Relaxed structures from a DFT study of SiHMe3 adsorbed on bare Ni(111)

They can include metastable forms and reference structures, such as a clean host or a free molecule. Learned potentials proposed many of the starting structures, and made any amorphous part.

A slab (C3H10Ni64Si, net moment 49.4 μB), relaxed in r2SCAN+rVV10 with the first 32 atoms held:
78
Lattice="9.8011 0 0 -4.9006 8.488 0 0 0 27" pbc="T T F"
Ni 0 1.415 5
Ni 2.45 1.415 5
Ni 4.901 1.415 5
Ni 7.351 1.415 5
Ni -1.225 3.537 5
Ni 1.225 3.537 5
Ni 3.675 3.537 5
Ni 6.126 3.537 5
Ni -2.45 5.659 5
Ni 0 5.659 5
Ni 2.45 5.659 5
Ni 4.901 5.659 5
Ni -3.675 7.781 5
Ni -1.225 7.781 5
Ni 1.225 7.781 5
Ni 3.675 7.781 5
Ni 1.225 0.707 7.001
Ni 3.675 0.707 7.001
Ni 6.126 0.707 7.001
Ni 8.576 0.707 7.001
Ni 0 2.829 7.001
Ni 2.45 2.829 7.001
Ni 4.901 2.829 7.001
Ni 7.351 2.829 7.001
Ni -1.225 4.951 7.001
Ni 1.225 4.951 7.001
Ni 3.675 4.951 7.001
Ni 6.126 4.951 7.001
Ni -2.45 7.073 7.001
Ni 0 7.073 7.001
Ni 2.45 7.073 7.001
Ni 4.901 7.073 7.001
Ni -1.211 2.128 8.997
Ni 1.236 2.127 9.003
Ni 3.685 2.118 8.99
Ni 6.139 2.115 8.989
Ni -2.435 4.24 8.983
Ni 0.011 4.241 8.993
Ni 2.458 4.241 8.991
Ni 4.912 4.241 8.988
Ni 1.227 6.347 8.998
Ni -3.657 6.354 8.998
Ni -1.203 6.351 8.996
Ni 3.678 6.351 8.992
Ni -4.892 8.477 8.99
Ni -2.439 8.477 8.987
Ni 0.013 8.475 8.993
Ni 2.46 8.476 8.993
Ni 0.018 1.398 10.972
Ni 2.473 1.398 10.976
Ni 4.92 1.405 10.977
Ni 7.366 1.402 10.973
Ni -1.218 3.51 10.987
Ni 1.263 3.513 11.012
Ni 3.704 3.521 10.969
Ni 6.13 3.518 10.972
Ni 4.918 5.644 10.964
Ni -2.445 5.655 10.988
Ni 0.04 5.652 11.041
Ni 2.449 5.65 11.004
Ni -3.661 7.776 10.972
Ni -1.216 7.789 10.968
Ni 1.245 7.78 10.983
Ni 3.697 7.776 10.968
H -1.236 4.952 11.908
Si 1.571 5.498 13.182
H 1.532 2.974 13.515
H 4.01 5.04 13.69
H -0.585 6.714 13.738
H 3.686 6.779 13.71
H 0.785 7.831 13.692
H -0.068 3.676 13.796
C 1.003 3.846 13.917
C 3.274 5.8 13.966
C 0.474 6.821 13.977
H 1.226 3.884 14.991
H 3.137 5.762 15.055
H 0.591 6.73 15.065

A slab (C3H10Ni64Si, net moment 49.3 μB), relaxed in r2SCAN+rVV10 with the first 32 atoms held:
78
Lattice="9.8011 0 0 -4.9006 8.488 0 0 0 27" pbc="T T F"
Ni 0 1.415 5
Ni 2.45 1.415 5
Ni 4.901 1.415 5
Ni 7.351 1.415 5
Ni -1.225 3.537 5
Ni 1.225 3.537 5
Ni 3.675 3.537 5
Ni 6.126 3.537 5
Ni -2.45 5.659 5
Ni 0 5.659 5
Ni 2.45 5.659 5
Ni 4.901 5.659 5
Ni -3.675 7.781 5
Ni -1.225 7.781 5
Ni 1.225 7.781 5
Ni 3.675 7.781 5
Ni 1.225 0.707 7.001
Ni 3.675 0.707 7.001
Ni 6.126 0.707 7.001
Ni 8.576 0.707 7.001
Ni 0 2.829 7.001
Ni 2.45 2.829 7.001
Ni 4.901 2.829 7.001
Ni 7.351 2.829 7.001
Ni -1.225 4.951 7.001
Ni 1.225 4.951 7.001
Ni 3.675 4.951 7.001
Ni 6.126 4.951 7.001
Ni -2.45 7.073 7.001
Ni 0 7.073 7.001
Ni 2.45 7.073 7.001
Ni 4.901 7.073 7.001
Ni -1.213 2.113 8.987
Ni 1.242 2.111 8.994
Ni 3.688 2.11 8.995
Ni 6.133 2.108 8.998
Ni -2.436 4.242 8.992
Ni 0.013 4.244 8.995
Ni 2.462 4.249 8.997
Ni 4.911 4.238 8.99
Ni -3.662 6.363 8.996
Ni -1.21 6.365 8.986
Ni 1.237 6.362 8.988
Ni 3.685 6.361 8.986
Ni -2.436 8.479 8.982
Ni 0.021 8.471 8.997
Ni 2.456 8.475 8.99
Ni 4.908 8.473 9.004
Ni 0.013 1.411 10.971
Ni 2.465 1.407 10.976
Ni 4.916 1.407 10.989
Ni 7.374 1.42 10.972
Ni -1.206 3.521 10.975
Ni 1.243 3.524 10.975
Ni 3.697 3.527 10.974
Ni 6.144 3.528 10.977
Ni -2.431 5.647 10.978
Ni 0.006 5.639 10.977
Ni 2.474 5.634 10.999
Ni 4.93 5.638 10.975
Ni -3.654 7.767 10.982
Ni -1.211 7.778 10.998
Ni 1.235 7.773 10.999
Ni 3.705 7.772 10.997
H 2.463 7.065 11.925
Si -1.248 7.91 13.256
H 4.977 1.535 13.629
H -3.744 8.033 13.629
H 1.872 1.16 13.67
H -0.114 5.71 13.712
H 6.015 0.112 13.785
H -1.872 5.529 13.76
C 2.034 0.115 13.95
C 5.016 0.503 13.994
C -1.044 6.196 14.022
H 2.081 0.065 15.046
H 4.881 0.533 15.082
H -1.023 6.295 15.115

A slab (C3H10Ni64Si, net moment 49.4 μB), relaxed in r2SCAN+rVV10 with the first 32 atoms held:
78
Lattice="9.8011 0 0 -4.9006 8.488 0 0 0 27" pbc="T T F"
Ni 0 1.415 5
Ni 2.45 1.415 5
Ni 4.901 1.415 5
Ni 7.351 1.415 5
Ni -1.225 3.537 5
Ni 1.225 3.537 5
Ni 3.675 3.537 5
Ni 6.126 3.537 5
Ni -2.45 5.659 5
Ni 0 5.659 5
Ni 2.45 5.659 5
Ni 4.901 5.659 5
Ni -3.675 7.781 5
Ni -1.225 7.781 5
Ni 1.225 7.781 5
Ni 3.675 7.781 5
Ni 1.225 0.707 7.001
Ni 3.675 0.707 7.001
Ni 6.126 0.707 7.001
Ni 8.576 0.707 7.001
Ni 0 2.829 7.001
Ni 2.45 2.829 7.001
Ni 4.901 2.829 7.001
Ni 7.351 2.829 7.001
Ni -1.225 4.951 7.001
Ni 1.225 4.951 7.001
Ni 3.675 4.951 7.001
Ni 6.126 4.951 7.001
Ni -2.45 7.073 7.001
Ni 0 7.073 7.001
Ni 2.45 7.073 7.001
Ni 4.901 7.073 7.001
Ni 1.238 2.116 8.988
Ni 3.694 2.108 8.995
Ni 6.136 2.109 8.983
Ni 8.577 2.105 8.997
Ni -2.439 4.234 8.988
Ni 0.013 4.24 8.992
Ni 2.463 4.245 8.991
Ni 4.909 4.234 8.988
Ni -3.667 6.359 8.989
Ni -1.208 6.36 8.991
Ni 1.244 6.37 9.004
Ni 3.679 6.359 8.995
Ni -2.435 8.481 8.988
Ni 0.024 8.476 8.997
Ni 2.458 8.48 8.992
Ni 4.902 8.476 9.001
Ni 0.021 1.403 10.972
Ni 2.461 1.402 10.972
Ni 4.904 1.409 10.985
Ni 7.375 1.418 10.987
Ni -1.208 3.527 10.973
Ni 1.236 3.513 10.965
Ni 3.697 3.525 10.96
Ni 6.143 3.539 10.972
Ni -2.434 5.643 10.975
Ni 0.007 5.639 10.981
Ni 4.929 5.639 10.969
Ni 2.458 5.651 11.01
Ni -3.653 7.766 10.978
Ni -1.229 7.765 10.969
Ni 3.714 7.76 11.005
Ni 1.255 7.739 11.061
H 6.11 0.702 11.904
Si 1.948 6.664 13.169
H 4.144 7.873 13.55
H 1.861 4.164 13.627
H 3.544 4.713 13.589
H -0.448 6.128 13.7
H -0.189 7.875 13.778
H 7.671 0.455 13.857
C 2.528 4.993 13.877
C 0.263 6.906 13.997
C 3.128 7.917 13.959
H 2.512 5.12 14.968
H 3.201 7.677 15.027
H 0.409 6.83 15.082

A slab (C3H10Ni64Si, net moment 50.3 μB), relaxed in r2SCAN+rVV10 with the first 32 atoms held:
78
Lattice="9.8011 0 0 -4.9006 8.488 0 0 0 27" pbc="T T F"
Ni 0 1.415 5
Ni 2.45 1.415 5
Ni 4.901 1.415 5
Ni 7.351 1.415 5
Ni -1.225 3.537 5
Ni 1.225 3.537 5
Ni 3.675 3.537 5
Ni 6.126 3.537 5
Ni -2.45 5.659 5
Ni 0 5.659 5
Ni 2.45 5.659 5
Ni 4.901 5.659 5
Ni -3.675 7.781 5
Ni -1.225 7.781 5
Ni 1.225 7.781 5
Ni 3.675 7.781 5
Ni 1.225 0.707 7.001
Ni 3.675 0.707 7.001
Ni 6.126 0.707 7.001
Ni 8.576 0.707 7.001
Ni 0 2.829 7.001
Ni 2.45 2.829 7.001
Ni 4.901 2.829 7.001
Ni 7.351 2.829 7.001
Ni -1.225 4.951 7.001
Ni 1.225 4.951 7.001
Ni 3.675 4.951 7.001
Ni 6.126 4.951 7.001
Ni -2.45 7.073 7.001
Ni 0 7.073 7.001
Ni 2.45 7.073 7.001
Ni 4.901 7.073 7.001
Ni -1.213 2.115 8.99
Ni 1.239 2.115 8.991
Ni 3.688 2.115 8.994
Ni 6.138 2.115 8.991
Ni -2.437 4.236 8.994
Ni 0.012 4.237 8.993
Ni 2.464 4.237 8.991
Ni 4.913 4.237 8.99
Ni -3.663 6.357 8.991
Ni -1.212 6.358 8.993
Ni 1.238 6.359 8.993
Ni 3.689 6.359 8.994
Ni -4.888 8.479 8.99
Ni -2.437 8.481 8.993
Ni 0.012 8.481 8.993
Ni 2.464 8.48 8.993
Ni 0.02 1.403 10.963
Ni 2.471 1.403 10.985
Ni 4.922 1.403 10.979
Ni 7.367 1.403 10.973
Ni -1.205 3.526 10.984
Ni 1.247 3.529 10.973
Ni 3.696 3.527 10.978
Ni 6.144 3.525 10.978
Ni -2.43 5.648 10.98
Ni 0.021 5.649 10.979
Ni 2.47 5.647 10.979
Ni 4.922 5.646 10.978
Ni -3.653 7.766 10.973
Ni -1.203 7.768 10.979
Ni 1.244 7.769 10.979
Ni 3.695 7.769 10.984
H 1.897 1.422 13.356
H -0.761 2.93 13.368
H 4.145 8.353 13.361
C 1.901 1.401 14.457
C -0.754 2.927 14.469
C 4.151 8.352 14.462
H 2.451 0.508 14.762
H 2.455 2.279 14.795
H 8.007 2.96 14.8
H -0.261 3.846 14.793
H 4.646 7.432 14.782
H 3.11 8.314 14.792
Si 0.134 1.395 15.076
H 0.139 1.39 16.568

A slab (C3H10Ni64Si, net moment 50.3 μB), relaxed in r2SCAN+rVV10 with the first 32 atoms held:
78
Lattice="9.8011 0 0 -4.9006 8.488 0 0 0 27" pbc="T T F"
Ni 0 1.415 5
Ni 2.45 1.415 5
Ni 4.901 1.415 5
Ni 7.351 1.415 5
Ni -1.225 3.537 5
Ni 1.225 3.537 5
Ni 3.675 3.537 5
Ni 6.126 3.537 5
Ni -2.45 5.659 5
Ni 0 5.659 5
Ni 2.45 5.659 5
Ni 4.901 5.659 5
Ni -3.675 7.781 5
Ni -1.225 7.781 5
Ni 1.225 7.781 5
Ni 3.675 7.781 5
Ni 1.225 0.707 7.001
Ni 3.675 0.707 7.001
Ni 6.126 0.707 7.001
Ni 8.576 0.707 7.001
Ni 0 2.829 7.001
Ni 2.45 2.829 7.001
Ni 4.901 2.829 7.001
Ni 7.351 2.829 7.001
Ni -1.225 4.951 7.001
Ni 1.225 4.951 7.001
Ni 3.675 4.951 7.001
Ni 6.126 4.951 7.001
Ni -2.45 7.073 7.001
Ni 0 7.073 7.001
Ni 2.45 7.073 7.001
Ni 4.901 7.073 7.001
Ni -1.213 2.114 8.995
Ni 1.239 2.114 8.991
Ni 3.688 2.114 8.991
Ni 6.138 2.114 8.994
Ni -2.438 4.236 8.993
Ni 0.013 4.236 8.992
Ni 2.463 4.236 8.992
Ni 4.913 4.236 8.991
Ni -3.663 6.358 8.993
Ni -1.213 6.358 8.992
Ni 1.238 6.358 8.992
Ni 3.688 6.357 8.989
Ni -4.888 8.48 8.99
Ni -2.437 8.481 8.992
Ni 0.012 8.481 8.991
Ni 2.462 8.481 8.991
Ni 0.021 1.404 10.976
Ni 2.472 1.404 10.977
Ni 4.918 1.403 10.978
Ni 7.37 1.403 10.984
Ni -1.205 3.526 10.98
Ni 1.244 3.525 10.979
Ni 3.695 3.524 10.978
Ni 6.145 3.526 10.979
Ni -2.43 5.646 10.98
Ni 0.019 5.646 10.98
Ni 2.468 5.645 10.978
Ni 4.922 5.645 10.977
Ni -3.653 7.767 10.977
Ni -1.205 7.768 10.978
Ni 1.241 7.766 10.974
Ni 3.695 7.766 10.965
H 7.39 0.688 13.333
H 0.655 0.298 13.384
H 3.674 6.35 13.408
C 7.395 0.73 14.434
C 0.63 0.318 14.484
C 3.655 6.384 14.507
H 7.508 1.778 14.72
H 6.414 0.386 14.772
H 0.798 1.353 14.792
H 2.698 5.967 14.828
H -3.432 8.204 14.838
H 4.451 5.727 14.866
Si 3.885 8.149 15.087
H 3.865 8.181 16.578

A slab (C3H10Ni64Si, net moment 50.3 μB), relaxed in r2SCAN+rVV10 with the first 32 atoms held:
78
Lattice="9.8011 0 0 -4.9006 8.488 0 0 0 27" pbc="T T F"
Ni 0 1.415 5
Ni 2.45 1.415 5
Ni 4.901 1.415 5
Ni 7.351 1.415 5
Ni -1.225 3.537 5
Ni 1.225 3.537 5
Ni 3.675 3.537 5
Ni 6.126 3.537 5
Ni -2.45 5.659 5
Ni 0 5.659 5
Ni 2.45 5.659 5
Ni 4.901 5.659 5
Ni -3.675 7.781 5
Ni -1.225 7.781 5
Ni 1.225 7.781 5
Ni 3.675 7.781 5
Ni 1.225 0.707 7.001
Ni 3.675 0.707 7.001
Ni 6.126 0.707 7.001
Ni 8.576 0.707 7.001
Ni 0 2.829 7.001
Ni 2.45 2.829 7.001
Ni 4.901 2.829 7.001
Ni 7.351 2.829 7.001
Ni -1.225 4.951 7.001
Ni 1.225 4.951 7.001
Ni 3.675 4.951 7.001
Ni 6.126 4.951 7.001
Ni -2.45 7.073 7.001
Ni 0 7.073 7.001
Ni 2.45 7.073 7.001
Ni 4.901 7.073 7.001
Ni -1.213 2.115 8.991
Ni 1.237 2.115 8.991
Ni 3.688 2.114 8.995
Ni 6.138 2.114 8.992
Ni -2.438 4.236 8.99
Ni 0.012 4.236 8.991
Ni 2.462 4.236 8.991
Ni 4.913 4.236 8.991
Ni -3.663 6.358 8.991
Ni -1.213 6.358 8.991
Ni 1.237 6.358 8.991
Ni 3.688 6.358 8.991
Ni -4.889 8.481 8.991
Ni -2.438 8.48 8.995
Ni 0.012 8.481 8.996
Ni 2.463 8.481 8.991
Ni 0.016 1.402 10.976
Ni 2.467 1.404 10.98
Ni 4.922 1.404 10.984
Ni 7.373 1.402 10.976
Ni -1.206 3.525 10.978
Ni 1.244 3.528 10.976
Ni 3.694 3.53 10.975
Ni 6.146 3.528 10.976
Ni -2.433 5.644 10.976
Ni 0.022 5.645 10.976
Ni 2.47 5.647 10.979
Ni 4.919 5.647 10.978
Ni -3.66 7.766 10.974
Ni -1.206 7.766 10.982
Ni 1.248 7.766 10.976
Ni 3.695 7.768 10.979
H 2.033 1.597 13.32
H 5.132 1.57 13.316
H -1.345 7.392 13.323
C 2.051 1.591 14.421
C 5.116 1.566 14.418
C -1.341 7.413 14.425
H 6.031 1.069 14.747
H 2.027 2.635 14.745
H 5.157 2.609 14.74
H 1.129 1.108 14.751
H -2.23 6.872 14.756
H -0.459 6.855 14.75
Si 3.577 0.695 15.028
H 3.579 0.698 16.52

A slab (C3H10Ni64Si, net moment 39.6 μB), relaxed in rev-vdW-DF2 with the first 32 atoms held:
78
Lattice="9.8913 0 0 -4.9457 8.5661 0 0 0 27.2484" pbc="T T F"
Ni 0 1.428 5.046
Ni 2.472 1.428 5.046
Ni 4.946 1.428 5.046
Ni 7.419 1.428 5.046
Ni -1.236 3.57 5.046
Ni 1.236 3.57 5.046
Ni 3.709 3.57 5.046
Ni 6.182 3.57 5.046
Ni -2.473 5.711 5.046
Ni 0 5.711 5.046
Ni 2.473 5.711 5.046
Ni 4.946 5.711 5.046
Ni -3.709 7.853 5.046
Ni -1.236 7.853 5.046
Ni 1.236 7.853 5.046
Ni 3.709 7.853 5.046
Ni 1.236 0.714 7.065
Ni 3.709 0.714 7.065
Ni 6.182 0.714 7.065
Ni 8.655 0.714 7.065
Ni 0 2.855 7.065
Ni 2.472 2.855 7.065
Ni 4.946 2.855 7.065
Ni 7.419 2.855 7.065
Ni -1.236 4.997 7.065
Ni 1.236 4.997 7.065
Ni 3.709 4.997 7.065
Ni 6.182 4.997 7.065
Ni -2.473 7.138 7.065
Ni 0 7.138 7.065
Ni 2.473 7.138 7.065
Ni 4.946 7.138 7.065
Ni -1.233 2.14 9.078
Ni 1.24 2.139 9.078
Ni 3.713 2.139 9.08
Ni 6.186 2.139 9.078
Ni -2.469 4.28 9.078
Ni 0.003 4.28 9.078
Ni 2.476 4.281 9.079
Ni 4.95 4.281 9.078
Ni -3.705 6.422 9.078
Ni -1.233 6.422 9.078
Ni 1.24 6.422 9.078
Ni 3.713 6.422 9.079
Ni -4.942 8.564 9.079
Ni -2.469 8.564 9.08
Ni 0.003 8.564 9.08
Ni 2.477 8.564 9.078
Ni 0.001 1.425 11.075
Ni 2.474 1.427 11.079
Ni 4.951 1.427 11.079
Ni 7.423 1.425 11.075
Ni -1.233 3.567 11.077
Ni 1.239 3.569 11.075
Ni 3.712 3.57 11.074
Ni 6.186 3.569 11.075
Ni -2.471 5.707 11.075
Ni 0.005 5.707 11.075
Ni 2.477 5.709 11.078
Ni 4.948 5.709 11.078
Ni -3.709 7.849 11.074
Ni -1.233 7.848 11.079
Ni 1.242 7.849 11.074
Ni 3.712 7.85 11.078
H 2.183 1.609 13.496
H 5.292 1.596 13.491
H -1.218 7.476 13.495
C 2.2 1.601 14.605
C 5.279 1.588 14.6
C -1.217 7.494 14.604
H 1.273 1.109 14.939
H 6.202 1.089 14.931
H 2.172 2.65 14.937
H 5.316 2.637 14.932
H -2.11 6.945 14.938
H -0.327 6.938 14.936
Si 3.737 0.706 15.214
H 3.739 0.707 16.715

A slab (C3H10Ni64Si, net moment 39.7 μB), relaxed in vdW-DF2 with the first 32 atoms held:
78
Lattice="10.2343 0 0 -5.1172 8.8632 0 0 0 28.1934" pbc="T T F"
Ni 0 1.478 5.221
Ni 2.558 1.478 5.221
Ni 5.118 1.478 5.221
Ni 7.676 1.478 5.221
Ni -1.279 3.693 5.221
Ni 1.279 3.693 5.221
Ni 3.837 3.693 5.221
Ni 6.397 3.693 5.221
Ni -2.558 5.909 5.221
Ni 0 5.909 5.221
Ni 2.558 5.909 5.221
Ni 5.118 5.909 5.221
Ni -3.837 8.125 5.221
Ni -1.279 8.125 5.221
Ni 1.279 8.125 5.221
Ni 3.837 8.125 5.221
Ni 1.279 0.738 7.31
Ni 3.837 0.738 7.31
Ni 6.397 0.738 7.31
Ni 8.955 0.738 7.31
Ni 0 2.954 7.31
Ni 2.558 2.954 7.31
Ni 5.118 2.954 7.31
Ni 7.676 2.954 7.31
Ni -1.279 5.17 7.31
Ni 1.279 5.17 7.31
Ni 3.837 5.17 7.31
Ni 6.397 5.17 7.31
Ni -2.558 7.386 7.31
Ni 0 7.386 7.31
Ni 2.558 7.386 7.31
Ni 5.118 7.386 7.31
Ni -0.001 0 9.393
Ni 2.558 0 9.393
Ni 5.117 0 9.393
Ni 7.676 0 9.393
Ni -1.28 2.216 9.393
Ni 1.278 2.216 9.392
Ni 3.837 2.216 9.393
Ni 6.396 2.216 9.392
Ni -2.559 4.431 9.393
Ni -0.001 4.431 9.393
Ni 2.558 4.432 9.393
Ni 5.117 4.432 9.393
Ni -3.838 6.647 9.393
Ni -1.28 6.647 9.392
Ni 1.279 6.647 9.393
Ni 3.837 6.647 9.394
Ni -0.004 1.478 11.461
Ni 2.554 1.48 11.46
Ni 5.116 1.479 11.46
Ni 7.674 1.478 11.461
Ni -1.282 3.694 11.463
Ni 1.276 3.696 11.461
Ni 3.835 3.696 11.459
Ni 6.394 3.696 11.461
Ni -2.563 5.909 11.461
Ni -0.002 5.909 11.461
Ni 2.556 5.91 11.463
Ni 5.114 5.91 11.463
Ni -3.843 8.125 11.459
Ni -1.282 8.124 11.46
Ni 1.278 8.125 11.459
Ni 3.835 8.126 11.463
H 2.264 1.647 14.182
H 5.421 1.637 14.175
H -1.286 7.771 14.176
C 2.293 1.632 15.278
C 5.398 1.62 15.272
C -1.282 7.8 15.273
H 1.378 1.141 15.623
H 6.311 1.122 15.612
H 2.269 2.67 15.622
H 5.432 2.657 15.617
H -2.168 7.258 15.619
H -0.399 7.252 15.613
Si 3.843 0.729 15.887
H 3.846 0.728 17.377

A slab (C3H10Ni64Si, net moment 38.6 μB), relaxed in rev-vdW-DF2 with the first 32 atoms held:
78
Lattice="9.8913 0 0 -4.9457 8.5661 0 0 0 27.2484" pbc="T T F"
Ni 0 1.428 5.046
Ni 2.472 1.428 5.046
Ni 4.946 1.428 5.046
Ni 7.419 1.428 5.046
Ni -1.236 3.57 5.046
Ni 1.236 3.57 5.046
Ni 3.709 3.57 5.046
Ni 6.182 3.57 5.046
Ni -2.473 5.711 5.046
Ni 0 5.711 5.046
Ni 2.473 5.711 5.046
Ni 4.946 5.711 5.046
Ni -3.709 7.853 5.046
Ni -1.236 7.853 5.046
Ni 1.236 7.853 5.046
Ni 3.709 7.853 5.046
Ni 1.236 0.714 7.065
Ni 3.709 0.714 7.065
Ni 6.182 0.714 7.065
Ni 8.655 0.714 7.065
Ni 0 2.855 7.065
Ni 2.472 2.855 7.065
Ni 4.946 2.855 7.065
Ni 7.419 2.855 7.065
Ni -1.236 4.997 7.065
Ni 1.236 4.997 7.065
Ni 3.709 4.997 7.065
Ni 6.182 4.997 7.065
Ni -2.473 7.138 7.065
Ni 0 7.138 7.065
Ni 2.473 7.138 7.065
Ni 4.946 7.138 7.065
Ni -1.232 2.138 9.074
Ni 1.243 2.137 9.079
Ni 3.713 2.136 9.077
Ni 6.182 2.135 9.08
Ni -2.467 4.283 9.08
Ni 0.005 4.284 9.079
Ni 2.477 4.286 9.083
Ni 4.95 4.279 9.076
Ni -3.703 6.424 9.075
Ni -1.231 6.429 9.078
Ni 1.241 6.423 9.076
Ni 3.714 6.422 9.079
Ni -2.465 8.562 9.076
Ni 0.006 8.559 9.085
Ni 2.475 8.562 9.08
Ni 4.947 8.559 9.086
Ni 0.002 1.429 11.07
Ni 2.476 1.424 11.076
Ni 4.947 1.424 11.08
Ni 7.427 1.44 11.069
Ni -1.231 3.564 11.075
Ni 1.242 3.565 11.074
Ni 3.716 3.566 11.073
Ni 6.186 3.567 11.076
Ni -2.466 5.71 11.073
Ni -0.008 5.703 11.07
Ni 2.479 5.693 11.105
Ni 4.964 5.698 11.071
Ni -3.7 7.848 11.073
Ni -1.234 7.858 11.138
Ni 1.23 7.854 11.103
Ni 3.727 7.854 11.104
H 2.484 7.131 12.013
Si -1.246 8.03 13.421
H 1.933 1.233 13.815
H 5.071 1.563 13.78
H -3.744 8.175 13.809
H 6.094 0.111 13.915
H -1.9 5.639 13.904
H -0.127 5.808 13.87
C 2.089 0.185 14.116
C 5.099 0.521 14.14
C -1.063 6.3 14.176
H 2.154 0.152 15.219
H 4.973 0.542 15.239
H -1.051 6.405 15.277

A slab (C3H10Ni64Si, net moment 38.8 μB), relaxed in vdW-DF2 with the first 32 atoms held:
78
Lattice="10.2343 0 0 -5.1172 8.8632 0 0 0 28.1934" pbc="T T F"
Ni 0 1.478 5.221
Ni 2.558 1.478 5.221
Ni 5.118 1.478 5.221
Ni 7.676 1.478 5.221
Ni -1.279 3.693 5.221
Ni 1.279 3.693 5.221
Ni 3.837 3.693 5.221
Ni 6.397 3.693 5.221
Ni -2.558 5.909 5.221
Ni 0 5.909 5.221
Ni 2.558 5.909 5.221
Ni 5.118 5.909 5.221
Ni -3.837 8.125 5.221
Ni -1.279 8.125 5.221
Ni 1.279 8.125 5.221
Ni 3.837 8.125 5.221
Ni 1.279 0.738 7.31
Ni 3.837 0.738 7.31
Ni 6.397 0.738 7.31
Ni 8.955 0.738 7.31
Ni 0 2.954 7.31
Ni 2.558 2.954 7.31
Ni 5.118 2.954 7.31
Ni 7.676 2.954 7.31
Ni -1.279 5.17 7.31
Ni 1.279 5.17 7.31
Ni 3.837 5.17 7.31
Ni 6.397 5.17 7.31
Ni -2.558 7.386 7.31
Ni 0 7.386 7.31
Ni 2.558 7.386 7.31
Ni 5.118 7.386 7.31
Ni -1.278 2.213 9.386
Ni 1.283 2.211 9.391
Ni 3.838 2.212 9.385
Ni 6.393 2.209 9.39
Ni -2.556 4.436 9.391
Ni 0.002 4.435 9.39
Ni 2.559 4.439 9.399
Ni 5.118 4.429 9.388
Ni -3.835 6.649 9.384
Ni 1.28 6.648 9.386
Ni 3.839 6.647 9.392
Ni -1.277 6.664 9.403
Ni -0.006 8.85 9.415
Ni -2.544 8.855 9.404
Ni 2.555 8.86 9.393
Ni 5.115 8.856 9.4
Ni 5.114 1.48 11.449
Ni 7.679 1.501 11.449
Ni -0.018 5.901 11.443
Ni -3.835 8.123 11.448
Ni -0.002 1.482 11.453
Ni 2.558 1.478 11.451
Ni -1.279 3.69 11.455
Ni 1.279 3.691 11.457
Ni 3.839 3.694 11.455
Ni 6.395 3.694 11.46
Ni -2.559 5.912 11.451
Ni 2.559 5.889 11.494
Ni 5.135 5.895 11.45
Ni 1.264 8.133 11.486
Ni 3.854 8.134 11.495
Ni -1.282 8.131 11.662
H 2.567 7.379 12.365
Si -1.287 8.161 14.02
H 2.095 1.097 14.439
H 5.244 1.363 14.419
H -0.212 5.905 14.434
H -3.785 8.364 14.408
H -1.975 5.762 14.454
H 1.13 8.771 14.476
C 2.222 0.05 14.726
C 5.272 0.32 14.744
C -1.136 6.401 14.743
H 2.277 0.002 15.821
H 5.184 0.303 15.838
H -1.13 6.48 15.837
